According to r²SCAN, iodine in an interstitial position (Iᵢ) in tantalum mononitride (No. 189) (most stable site, I takes a site of N and pushes that atom out, I next to 5 Ta and 5 N, host Ta/N displaced off the lattice sites) (remark: rough, from a coarse k-mesh) has a relaxation volume of 28.0 Å³. At the r²SCAN level, an O atom (bonded to 3 In and 1 Ga; 3.51 Å from the defect) at interstitial H (charge -1; as a hydroxyl; nearest metals Ga at 2.5 Å, In at 2.7 Å, Ga at 2.7 Å, In at 2.9 Å and Ga at 3.1 Å) in amorphous oxide with a metal composition of In:Ga:Zn = 3:1:1 (remark: not checked against measurements; a learned potential made the glass; it may ionize in a larger cell; metals trap two of the electrons, and in HSE06 such forms are almost never as stable as charge +1; includes a lasting rearrangement of the glass; without the cell's charged background, about 0.2 eV higher per unit of positive charge; with the core hole its sign may differ) shows an initial-state O 1s binding-energy shift (relative to its element's mean in the defect-free film) of 0.14 eV and an initial-state O 1s binding-energy shift (relative to the same atom without the defect) of -0.12 eV. At the B2GP-PLYP-D3(BJ)//ωB97X-D3(BJ) level, the gas-phase dissociative electron attachment e⁻ + Ga(OH)(Me-amd)2 → Ga(OH)(Me-amd) + Me-amd⁻ (Me-amd: N,N'-dimethylacetamidinato) (remark: not checked against measurements) shows a thermochemical threshold energy at 0 K of 2.12 eV. At the r2SCAN on r2SCAN+rVV10 geometries level, a surface F atom (bonded to Al; 0.2 Å below the adsorbate-free surface's top heavy atom; one of 3 alike) beside intact adsorbed H2O on AlN(0001) with 3/4 ML of F (1 ML = one per top-layer Al atom) (adsorbate coverage of 1.00 per nm²) (remark: the slab has an unscreened polarization field; a bond of the surface opens) shows a Bader charge of F (ground state) of -0.87 e, a Bader charge of F (with the core hole, counting its charge) of -0.01 e and a range of the initial-state F 1s shifts over the like atoms (highest less lowest) of 0.23 eV. At the RPBE on rescaled r2SCAN geometries level, cleavage through a sheet of Cd on Mo sites in the (100) plane of Mo (Im-3m) (2.52 Cd per nm² or 1 per 4 primitive cells of the plane, neutral cell, cut between atomic planes 1.58 Å apart) (remark: not checked against measurements; may be of another magnetic state) shows a change in the rigid work of separation per Cd atom (from the pure crystal's) of -2.81 eV, a peak traction (in rigid separation, estimated at r2SCAN's peak opening) of 31.5 GPa and a relative change in the peak traction (from the pure crystal's, estimated at r2SCAN's peak opening) of -15.1 %. At the RPBE//rev-vdW-DF2 level, the conversion of adsorbed (CH₃)₃CNH₂ to adsorbed CH₃C(CH₂)(CH₃)NH₂ plus adsorbed hydrogen on Ru(0001) covered beforehand by 1.3 DMBD per nm² (1.59 nm² cell, dmbd: 2,3-dimethylbutadiene) shows an activation barrier from the adsorbed reactant of 0.93 eV. At the HSE06 on r2SCAN geometries level, a Zn atom (bonded to 4 O; 2.75 Å from the defect) at interstitial H (charge -1; as H on metal; nearest metals In at 1.8 Å, Zn at 2.5 Å, Zn at 2.6 Å, Zn at 2.7 Å and Zn at 3.2 Å) in amorphous In-Zn oxide (In:Zn = 1:3) (remark: such values missed their lab check; a learned potential made the glass; usually not the lowest form at this charge) shows a quadrupole coupling C_Q of ⁶⁷Zn of -22.5 MHz. According to harmonic transition-state theory on optB88-vdW//rev-vdW-DF2, the reaction Rh(EtCp)(cod)* → Rh(cyclo[C(CHCH3)CHCHCHCH])(cod)* + H* on Rh(211) precovered with 11.2 H per nm² (1.78 nm² cell, cod: 1,5-cyclooctadiene) (remark: the same calculation in rev-vdW-DF2 missed its lab check on clean surfaces' barriers; may be too fast, as any rise to the separated fragments isn't counted) has a log10 of the reaction probability per collision from the gas (300 °C, if the layer doesn't block it) of 0.0. At the PBEsol ΔSCF on r2SCAN+rVV10 geometries level, a C atom (in a molecule with no bond to the surface; bonded to 3 H and C) of intact adsorbed Pt(MeCp)Me3 on amorphous Al₂O₃ surface with OH at an areal density of 7.2 nm⁻² (adsorbate coverage of 0.90 per nm²) (remark: not checked against measurements; one small patch, and a learned potential made the glass; the surface is metastable, as it has a lower form) shows a core-level C 1s binding-energy shift (relative to C bonded to 3 H and C in gaseous Pt(MeCp)Me3) of -1.24 eV. According to r2SCAN+rVV10, the band of the Ir-H stretch of IrH bonded to 9 Ir and Si (one mode per cell) at the reacting site before the step SiH2Cl* → SiH2* + Cl* (earlier: SiH2Cl2 dissociates at its bond to Cl) on bare Ir(111) (1.0 nm² cell) (remark: such values missed their lab check in r2SCAN+rVV10; one H had left the Si atom beforehand, which the equation doesn't show) has a harmonic wavenumber of 2158 cm-1, an anharmonic wavenumber (Morse estimate) of 2078 cm-1 and a harmonic wavenumber with D in place of H of 1530 cm-1. At the PBEsol level, the band of the antisymmetric Si-H stretch of SiH3 bonded to Si (one mode per cell) at the reacting site after the step Si2H6(g) → Si2H5* + H* (at two bonded surface atoms (bare Si and bare Ge)) on H-terminated Si(110) (apart from the reaction site) (in-plane cell area of 1.3 nm²) (remark: not checked against measurements; the product may have lower forms; rough, from few k-points) shows an infrared intensity (per cell, summed over both in-plane directions) of 87 km/mol. According to PBE0-D4//rev-vdW-DF2, the sublimation 1/4 Ag4(C10H17N2)4(s) → AgC10H17N2(g) (C10H17N2 has SMILES CC1(C)CC2CC(C)(C)[N-]C2=N1) (molecular crystal, space group Fddd, 2 formula units per primitive cell, an ordered model of a disordered crystal) (remark: the same calculation in rev-vdW-DF2 missed its lab check on differences between like compounds) has a static sublimation energy (no vibrations) of 299.9 kJ/mol and a sublimation enthalpy at 298 K of 292.4 kJ/mol. According to HSE06, the beryllium-fluorine pair (Be_Si–Fᵢ) in 4H-silicon carbide (4H polytype, charge 0, spin 1/2, on the hexagonal site of Si, about Cs symmetry, nucleus: C with 3 Si at 1.84 to 1.85 Å, with the most spin) has a principal ¹³C hyperfine value (smallest in size) of 12.7 MHz, a principal ¹³C hyperfine value (middle in size) of 13.0 MHz, a principal ¹³C hyperfine value (largest in size) of 197 MHz and a core-polarization part of the isotropic ¹³C hyperfine coupling of -70.8 MHz. At the DD-PBE0 on HSE06 geometries level, nickel at the hafnium position (Ni_Hf) in zircon-type hafnium orthosilicate (charge -1, spin 3/2, about Cs symmetry, nucleus: Ni with 6 O at 1.99 to 2.13 Å, part of the defect and with the most spin) (remark: not checked against measurements) shows a quadrupole coupling eQVzz/h of ⁶¹Ni of -65.3 MHz. According to HSE06, a phosphorus self-interstitial (Pᵢ) in cubic indium(III) phosphide (No. 216) (M_tot = 1 μ_B at q = 0, M_tot = 0 μ_B at q = -1) has a mass-weighted displacement ΔQ between the charge states (0/-1) of 7.97 amu^½ Å and a largest displacement of an atom between the charge states (0/-1) of 0.40 Å. At the r2SCAN+rVV10 level, single V atom on freestanding 1T-TiS₂ monolayer with one S vacancy in the top S layer (adsorption geometry, approach from the underside) (remark: this method missed its lab check) shows a height above the sheet's mid-plane of -2.53 Å.